Q: What does PBE give for rhombohedral ZnCdSe₂ (No. 160) (constrained to the CdZnS₂ lattice)?
A: The mean distance to the closest neighbouring atom is 2.423 Å and the Se-site bond length averaged over the 4 nearest neighbours is 2.471 Å.

Task: estimate the PBEsol result for Si5C4Ge (Cm) (+2.4% biaxial strain in the (001) plane, other dimensions held).
Answer: mean distance to the closest neighbouring atom 1.968 Å, minimum first-shell coordination distance d_min of Ge 2.313 Å and distance from germanium to the furthest atom in its first coordination sphere 2.321 Å

Task: estimate the PBEsol result for Ti4CN3 (C2/m) (+2.4% biaxial strain in the (001) plane, other dimensions held).
Answer: mean distance to the closest neighbouring atom 2.118 Å, minimum first-shell coordination distance d_min of N 2.120 Å and distance from nitrogen to the furthest atom in its first coordination sphere 2.183 Å

Task: estimate the PBE result for NaLiNb2O6 (R3) (+1% biaxial strain in the (10-10) plane, other dimensions held).
Answer: mean distance to the closest neighbouring atom 1.958 Å, minimum first-shell coordination distance d_min of Li 2.158 Å and distance from lithium to the furthest atom in its first coordination sphere 2.380 Å

Q: What does LDA give for orthorhombic K₂GeWF₁₂ (No. 65) (constrained to the K₂SnWF₁₂ lattice)?
A: The mean distance to the closest neighbouring atom is 1.900 Å and the Ge-site bond length averaged over the 6 nearest neighbours is 1.811 Å.

Task: estimate the PBE result for cubic HgLu (No. 221) (constrained to the LuAu lattice).
Answer: mean distance to the closest neighbouring atom 3.063 Å and Hg-site bond length averaged over the 8 nearest neighbours 3.063 Å

Q: What does PBE+D3(BJ) give for rhombohedral GaTlSeTe (No. 160) (shear strain of +1.2% between the [11̄00] and [0001] directions)?
A: The mean distance to the closest neighbouring atom is 2.658 Å, the minimum first-shell coordination distance d_min of Ga is 2.571 Å and the distance from gallium to the furthest atom in its first coordination sphere is 2.631 Å.

Task: estimate the PBEsol result for orthorhombic SnMgO₂ (No. 31) (constrained to the MgZnO₂ lattice).
Answer: mean distance to the closest neighbouring atom 1.976 Å and Sn-site bond length averaged over the 4 nearest neighbours 2.272 Å

Task: estimate the r²SCAN result for B2 MgAg (Pm-3m) (on the lattice of MgMn).
Answer: mean distance to the closest neighbouring atom 2.843 Å and Ag-site bond length averaged over the 8 nearest neighbours 2.843 Å

Q: What does PBE give for cubic LuMg (No. 221) (constrained to the MgY lattice)?
A: The mean distance to the closest neighbouring atom is 3.292 Å and the Lu-site bond length averaged over the 8 nearest neighbours is 3.292 Å.

Task: estimate the LDA result for a sheet of ScSbSTe₂.
Answer: mean distance to the closest neighbouring atom 2.757 Å, thickness between the outermost atoms 6.763 Å, cell parameter a 3.995 Å and Sc-site bond length averaged over the 6 nearest neighbours 2.867 Å

Q: What does PBE+D3(BJ) give for monoclinic SnGeSe₄ (No. 10) (biaxially strained by +3% in the (100) plane, cell otherwise fixed)?
A: The mean distance to the closest neighbouring atom is 2.657 Å, the minimum first-shell coordination distance d_min of Ge is 2.639 Å and the distance from germanium to the furthest atom in its first coordination sphere is 2.643 Å.

Q: What does PBE+D3(BJ) give for monoclinic NbSnTiS₆ (No. 8) (constrained to the TiSnNbSe₆ lattice)?
A: The mean distance to the closest neighbouring atom is 2.475 Å and the S-site bond length averaged over the 3 nearest neighbours is 2.536 Å.

Q: What does PBE+D3(BJ) give for monoclinic Sb₆SeTe₈ (No. 8) (shear strain of +1.2% between the [010] and [001] directions)?
A: The mean distance to the closest neighbouring atom is 2.983 Å, the minimum first-shell coordination distance d_min of Se is 2.798 Å and the distance from selenium to the furthest atom in its first coordination sphere is 2.852 Å.

Task: estimate the PBEsol result for orthorhombic Fe₃Cr₃Ge₂ (No. 38) (shear strain of +4.5% between the [100] and [010] directions).
Answer: mean distance to the closest neighbouring atom 2.463 Å, minimum first-shell coordination distance d_min of Cr 2.434 Å and distance from chromium to the furthest atom in its first coordination sphere 2.662 Å

Q: What does PBE give for tetragonal Eu₂STe (No. 123) (uniaxial strain ∥ [001]: +2%, transverse dimensions constant)?
A: The mean distance to the closest neighbouring atom is 3.109 Å, the minimum first-shell coordination distance d_min of Te is 3.109 Å and the distance from tellurium to the furthest atom in its first coordination sphere is 3.178 Å.

Task: estimate the PBE result for cubic ErS (erbium monosulfide) (No. 216) (biaxially strained by -2.25% in the (001) plane, cell otherwise fixed).
Answer: mean distance to the closest neighbouring atom 2.654 Å, minimum first-shell coordination distance d_min of Er 2.654 Å and distance from erbium to the furthest atom in its first coordination sphere 2.654 Å

Q: What does PBEsol give for rhombohedral InSc₃N₄ (No. 166) (uniaxial strain ∥ [0001]: -4.5%, transverse dimensions constant)?
A: The mean distance to the closest neighbouring atom is 2.213 Å, the minimum first-shell coordination distance d_min of N is 2.194 Å and the distance from nitrogen to the furthest atom in its first coordination sphere is 2.268 Å.

Q: What does PBEsol give for tetragonal PdCo₄Fe₅ (No. 123) (biaxially strained by +1% in the (001) plane, cell otherwise fixed)?
A: The mean distance to the closest neighbouring atom is 2.454 Å, the minimum first-shell coordination distance d_min of Pd is 2.662 Å and the distance from palladium to the furthest atom in its first coordination sphere is 2.781 Å.

Task: estimate the LDA result for MnVO4 (Cmcm) (+3% uniaxial strain along [100], other dimensions held).
Answer: mean distance to the closest neighbouring atom 1.748 Å, minimum first-shell coordination distance d_min of Mn 1.860 Å and distance from manganese to the furthest atom in its first coordination sphere 1.924 Å

Q: What does PBEsol give for monoclinic InScY₆N₈ (No. 12) (biaxially strained by +2% in the (001) plane, cell otherwise fixed)?
A: The mean distance to the closest neighbouring atom is 2.398 Å, the minimum first-shell coordination distance d_min of Sc is 2.345 Å and the distance from scandium to the furthest atom in its first coordination sphere is 2.358 Å.

Q: What does PBEsol give for cubic HgCsF₃ (No. 221) (constrained to the CsPbF₃ lattice)?
A: The mean distance to the closest neighbouring atom is 2.608 Å and the Hg-site bond length averaged over the 6 nearest neighbours is 2.408 Å.

Q: What does PBE+D3(BJ) give for orthorhombic MoWTa₂S₈ (No. 25) (uniaxial strain ∥ [100]: +2.4%, transverse dimensions constant)?
A: The mean distance to the closest neighbouring atom is 2.427 Å, the minimum first-shell coordination distance d_min of Ta is 2.454 Å and the distance from tantalum to the furthest atom in its first coordination sphere is 2.463 Å.

Q: What does r²SCAN give for orthorhombic Hf₂AlLiO₆ (No. 25) (constrained to the LiAlTi₂O₆ lattice)?
A: The mean distance to the closest neighbouring atom is 1.868 Å and the Hf-site bond length averaged over the 4 nearest neighbours is 1.938 Å.